First-principles data

| formula | case | method | remark | lg(k/s⁻¹) for the reaction starting from the adsorbed state, 250 °C |
|---|---|---|---|---|
| amorphous HfO2 with 6.7 OH/nm² | reaction Hf(NMe2)4 → HfC8H24N4(H)* (in which the surface's O-H bond parts, with what it took from the surface in brackets; Hf(NMe2)4 = tetrakis(dimethylamido)hafnium) at a full inhibitor layer of bis(dimethylamino)dimethylsilane (bound by SiMe2(NMe2)2 + H* → SiC4H12N* + C2H7N; 1.7 per nm²), less one molecule per cell,, cell footprint 1.19 nm², gas pressure set to 10 Pa | transition-state theory on HSE06-D3(BJ)//r2SCAN+rVV10 | not checked against measurements; one patch of a glass that a learned potential made; other bonds change too; with estimated vibrations | 9.0 |